rhombohedral Al4C3 in R-3m by G0W0 with the Wannier-Mott model (from r2SCAN) (remark: with the binding by the Wannier-Mott model) -> energy of the lowest direct exciton by G0W0 and the Bethe-Salpeter equation 3.06 eV
InMg₂SbO₆ in No. 146 by G0W0 with the Bethe-Salpeter equation (from r2SCAN) -> energy of the lowest direct exciton by G0W0 and the Bethe-Salpeter equation 4.55 eV, calculated binding energy of the exciton that the optical gap counts 0.33 eV
cubic perovskite AlLaO₃ by G0W0 with the Bethe-Salpeter equation (from r2SCAN) -> energy of the lowest direct exciton by G0W0 and the Bethe-Salpeter equation 5.29 eV, calculated binding energy of the exciton that the optical gap counts 0.30 eV
BaSi4O9 in P-6c2 by G0W0 with the Bethe-Salpeter equation (from r2SCAN) -> energy of the lowest direct exciton by G0W0 and the Bethe-Salpeter equation 7.07 eV, calculated binding energy of the exciton that the optical gap counts 0.80 eV
AuLaS₂ in No. 57 by G0W0 with the Wannier-Mott model (from r2SCAN) (remark: with the binding by the Wannier-Mott model) -> energy of the lowest direct exciton by G0W0 and the Bethe-Salpeter equation 2.19 eV
Hf₃GeO₈ in No. 121 by G0W0 with the Bethe-Salpeter equation (from r2SCAN) -> energy of the lowest direct exciton by G0W0 and the Bethe-Salpeter equation 6.39 eV, calculated binding energy of the exciton that the optical gap counts 0.74 eV
Al₃Ca₃N₅ in No. 2 by G0W0 with the Bethe-Salpeter equation (from r2SCAN) -> energy of the lowest direct exciton by G0W0 and the Bethe-Salpeter equation 4.21 eV, calculated binding energy of the exciton that the optical gap counts 0.25 eV
GeSi₂O₆ in No. 15 by G0W0 with the Bethe-Salpeter equation (from r2SCAN) -> energy of the lowest direct exciton by G0W0 and the Bethe-Salpeter equation 7.47 eV, calculated binding energy of the exciton that the optical gap counts 1.26 eV